DFT results

Task: estimate the r2SCAN+rVV10 result for AlN (wurtzite), Mg content 37.5% and Mo content 12.5% of cation sites (unstressed, one Al24Mg18Mo6N48 SQS, uniform polarity inversion across the flat-layer hexagonal state) (remark: not checked against measurements; an electronic state is unsure; a structure has almost no gap, so the k-mesh may be too coarse; a structure wasn't relaxed in its final electronic state; sensitive to the k-mesh or electronic state).
Answer: barrier height for polarization switching 35.4 meV per formula unit and end-point energy difference of the switching path (final minus initial) at fixed dopant arrangement 22.6 meV per formula unit

Task: estimate the HSE06 on r2SCAN+rVV10 geometries result for the polar Pca2₁ phase of HfO2 with 12.5 cat.% Gd and F on 6.25% of anion sites (zero stress, single Hf28Gd4O60F4 SQS, lowest-energy unconstrained switching path found, 32 f.u. reversed) (remark: not checked against measurements).
Answer: barrier height for polarization switching 67.5 meV per formula unit

Task: estimate the HSE06 on r2SCAN+rVV10 geometries result for wurtzite Al0.75Sc0.25N with Si on 2.08% of the cation sites and C on 2.08% of the anion sites (stress-free, one quasi-random Al35Sc12SiCN47 cell, lowest unconstrained path found for polarization reversal in 48 formula units) (remark: not checked against measurements).
Answer: barrier height for polarization switching 74.4 meV per formula unit

Task: estimate the r2SCAN+rVV10 result for polar orthorhombic (Pca21) HfO2 with Y on 6.25% of the cation sites and compensating vacancies on 1.56% of the O sites ((001) layer, -1% biaxial strain, one quasi-random Hf30Y2O63 structure, lowest polarization-inversion path found with no constraint on the path, 32 formula units) (remark: not checked against measurements; the path passes a structure below both polar states).
Answer: barrier height for polarization switching 32.9 meV per formula unit

Q: What does DFT-PBEsol give for La,Ta-codoped polar orthorhombic ZrO2 (Pca2₁) with 6.25% La and 6.25% Ta on the cation sites ((001) layer, 0% biaxial strain, one quasi-random Zr28La2Ta2O64 structure, lowest polarization-inversion path found with no constraint on the path, 32 formula units) (remark: not checked against measurements)?
A: The barrier height for polarization switching is 19.2 meV per formula unit.

Task: estimate the DFT (LDA) result for polar Pca2₁ Hf0.5Zr0.5O2 with anion-site C at 1.56% and charge-compensating O vacancies at 1.56% of the O sites (all stresses relaxed to zero, one SQS model Hf16Zr16CO62, homogeneous (not domain-wall) switching with polar and spacer layers swapped) (remark: not checked against measurements; the band's highest image may be no saddle).
Answer: barrier height for polarization switching 43.1 meV per formula unit

Q: What does HSE06 on r2SCAN+rVV10 geometries give for polar Pca2₁ orthorhombic Hf0.5Zr0.5O2 ((101)-oriented film at +1% epitaxial strain, biaxial, one Hf16Zr16O64 special quasirandom structure, uniform switching through the Pbcm phase, oxygen ions passing through the cation planes) (remark: not checked against measurements)?
A: The barrier height for polarization switching is 198.3 meV per formula unit.

Task: estimate the DFT-PBEsol result for polar orthorhombic (Pca21) HfO2 with In on 6.25% of the cation sites and compensating vacancies on 1.56% of the O sites ((111) layer, +2% biaxial strain, one quasi-random Hf30In2O63 structure, lowest polarization-inversion path found with no constraint on the path, 32 formula units) (remark: not checked against measurements).
Answer: barrier height for polarization switching 27.6 meV per formula unit

Q: What does DFT-r2SCAN give for wurtzite Zn0.67Mg0.33O in which Li replaces 4.17% of the cations and 2.08% of the O sites are left vacant for charge compensation (unstressed, one Zn30Mg16Li2O47 SQS, uniform polarity inversion across the flat-layer hexagonal state) (remark: not checked against measurements)?
A: The barrier height for polarization switching is 45.7 meV per formula unit, the end-point energy difference of the switching path (final minus initial) at fixed dopant arrangement is 4.3 meV per formula unit and the half the switched polarization along c is 78.1 μC/cm².

Q: What does HSE06 on r2SCAN+rVV10 geometries give for Al,W-codoped polar orthorhombic HfO2 (Pca2₁) with 6.25% Al and 3.12% W on the cation sites (cell relaxed to zero stress, single Hf29Al2WO64 SQS, all units switched together via the tetragonal structure) (remark: not checked against measurements; the tetragonal structure is distorted)?
A: The barrier height for polarization switching is 35.9 meV per formula unit.

Q: What does DFT (LDA) give for wurtzite GaN with Ca on 8.33% of the cation sites and Nb on 4.17% of the cation sites (stress-free, one quasi-random Ga42Ca4Nb2N48 cell, uniform polarization reversal through the layered hexagonal structure) (remark: not checked against measurements)?
A: The barrier height for polarization switching is 360.8 meV per formula unit, the end-point energy difference of the switching path (final minus initial) at fixed dopant arrangement is 4.1 meV per formula unit and the half the switched polarization along c is 128.9 μC/cm².

Task: estimate the DFT-r2SCAN result for Sr,Nb-codoped polar orthorhombic HfO2 (Pca2₁) with 6.25% Sr and 12.5% Nb on the cation sites (cell relaxed to zero stress, single Hf26Nb4Sr2O64 SQS, all units switched together via the tetragonal structure) (remark: not checked against measurements; the tetragonal structure is distorted).
Answer: barrier height for polarization switching 45.4 meV per formula unit, end-point energy difference of the switching path (final minus initial) at fixed dopant arrangement -19.4 meV per formula unit and half the switched polarization along c 48.4 μC/cm²